Calculated properties

Q: What does optB88-vdW//rev-vdW-DF2 give for an adlayer of NO on Si-terminated NbSi2(10-12) (1.53 nm² cell) (remark: not checked against measurements; the surface itself rearranges; at best metastable in rev-vdW-DF2; lies above a mixture of thinner and denser layers in rev-vdW-DF2)?
A: The mean adsorption energy per adsorbate at 9.1 per nm² (negative values mean binding) is -2.21 eV.

Q: What does ωB97M-V//ωB97X-D3(BJ) give for BBr3(CO)⁺ → Br⁺ + BBr2(CO) in the gas phase (remark: not checked against measurements)?
A: The D(0 K) is 4.56 eV.

Task: estimate the PBE0-D3(BJ)//ωB97X-D3(BJ) result for gaseous FeCpEt(CO) (name: carbonyl(cyclopentadienyl)(ethyl)iron) (remark: not checked against measurements).
Answer: VDE of the rearranged anion 1.06 eV

Q: What does LAK on r2SCAN geometries give for an O atom (bonded to 3 Ga; 3.38 Å from the defect) at an O vacancy (charge +2; the missing O was bonded to 2 Ga and 1 Zn; nearest metals Ga at 2.0 Å, Zn at 2.4 Å, Ga at 2.9 Å, Ga at 3.0 Å and Ga at 3.1 Å) in amorphous Ga-Zn mixed oxide with a molar Ga-to-Zn ratio of 5:1 (remark: such values missed their lab check; a learned potential made the glass; includes a lasting rearrangement of the glass)?
A: The ¹⁷O quadrupole coupling C_Q (eQV_zz/h) is 5.09 MHz.

Q: What does PBEsol on rescaled r2SCAN geometries give for tantalum phosphide (I4_1md, no. 109) (remark: not checked against measurements)?
A: The area-normalized bulk ballistic conductance G_bal/A along [110] at 300 K is 0.0543 ×10¹⁵ S/m².

Task: estimate the rev-vdW-DF2 result for the band of the antisymmetric Si-C stretch of CH3 bonded to Si (mixed with the rock of CH3 bonded to Si; one mode per cell) at the reacting site after the step O-H* + SiMe3(NMe2) → O-SiMe3* + HNMe2 on hydroxylated monoclinic HfO2(001), with 7.6 bridging OH per nm² (1.1 nm² cell) (remark: the product may have lower forms).
Answer: average length of the bonds undergoing the stretching vibration 1.879 Å

Q: What does ωB97M-V without VV10//ωB97X-D3(BJ) give for gaseous Co(SiH3) (name: (silyl)cobalt) (remark: not checked against measurements)?
A: The α_iso (static, electronic) is 10.9 Å3.

Task: estimate the r2SCAN+rVV10 result for one V atom on free-standing graphene bearing a double vacancy with 4 rim substitutions alternating between N and O (at the transition state for passing through).
Answer: structural deformation energy of the sheet 0.64 eV

Q: What does r2SCAN meta-GGA give for H_i in titanium trialuminide (I4/mmm, no. 139) (most stable site, H next to 1 Ti and 4 Al)?
A: The nearest H–Ti separation is 1.79 Å, the nearest H–Al separation is 2.00 Å and the distance between the H atom and the closest Ti site of the perfect lattice is 1.79 Å.

Q: What does r2SCAN with semicore states give for an O atom (bonded to 4 In at 2.13 to 2.18 Å) in amorphous In-Ga mixed oxide with a molar In-to-Ga ratio of 3:1 (defect-free, quenched sample 1) (remark: such values missed their lab check; a learned potential made the glass; the sign means little, as η is near 1)?
A: The ¹⁷O quadrupole coupling C_Q (eQV_zz/h) is -2.05 MHz.

Q: What does rev-vdW-DF2 give for adsorbed CH2CHC on Al-terminated θ-CuAl2(001) (remark: this method missed its lab check)?
A: The formation energy w.r.t. CH4(g) + H2(g) is 3.03 eV.

Task: estimate the r2SCAN meta-GGA result for an In atom (bonded to 6 O; to 7 O without the defect; 3.62 Å from the defect) at an O vacancy (charge +2; the missing O was bonded to 3 In and 1 Zn; nearest metals In at 2.2 Å, In at 2.2 Å, In at 2.4 Å, Zn at 2.9 Å and In at 3.6 Å) in amorphous indium gallium zinc oxide with an atomic ratio of In:Ga:Zn = 2:1:1 (remark: not checked against measurements; a learned potential made the glass; includes a lasting rearrangement of the glass; without the cell's charged background, about 0.2 eV higher per unit of positive charge; with the core hole its sign may differ).
Answer: initial-state In 1s core-level shift (CLS) from the mean In binding energy in the defect-free film -0.47 eV and initial-state ΔBE(In 1s) vs. the same atom without the defect -0.24 eV

Q: What does r2SCAN+rVV10 give for the reaction Nb-O + H2O → Nb-OH + H-O of one molecule with one Nb-O bond in a-Nb2O5 (at one 1.91 Å bond picked as typical, with the attacked Nb bonded to 5 O, and the leaving O to 2 Nb at an angle of 151° to the bond, with the molecule beside it, before it reacts) (remark: a learned potential made the glass; other bonds change too)?
A: The d(Nb–O) between the attacked and leaving atoms is 1.88 Å, the distance between the attacked Nb and the O of the molecule is 3.95 Å, the separation of the migrating hydrogen from the molecule-derived oxygen is 0.97 Å and the leaving O–transferred H separation is 5.33 Å.

Q: What does harmonic transition-state theory on rev-vdW-DF2 give for the reaction Ru(EtCp)2* → Ru(cyclo[C(CHCH3)CHCHCHCH])(EtCp)* + H* on Ru(0001) precovered with 10.1 H per nm² (1.59 nm² cell) (remark: this method missed its lab check on clean surfaces' barriers; the search may have missed a lower arrangement of the layer; may be too fast, as any rise to the separated fragments isn't counted)?
A: The lg(k_fwd/s⁻¹) at 200 °C is 8.8, the lg(k_fwd/s⁻¹) at 300 °C is 9.6 and the lg(k_fwd/s⁻¹) at 400 °C is 10.1.

Q: What does HSE06 hybrid DFT give for N_Al in w-aluminum nitride (charge -3, spin 1/2, about C1 symmetry, nucleus: Al with 4 N at 1.81 to 1.90 Å, 2.89 Å from the atom with the most spin) (remark: the isotropic part lacks core polarization)?
A: The principal ²⁷Al hyperfine coupling of smallest magnitude is -15.8 MHz, the principal ²⁷Al hyperfine coupling of second-largest magnitude is -18.2 MHz and the ²⁷Al principal hyperfine constant A_ii (largest in magnitude) is -20.0 MHz.

Q: What does r2SCAN meta-GGA give for wurtzite-type ZnO with Mg substituting 50% of the cations in c-axis-oriented columns (stress-free, Zn24Mg24O48 cell, single domain) (remark: not checked against measurements)?
A: The stiffness coefficient C11 is 206 GPa, the stiffness coefficient C12 is 115 GPa, the stiffness coefficient C13 is 102 GPa, the stiffness coefficient C33 is 185 GPa and the stiffness coefficient C44 is 47 GPa.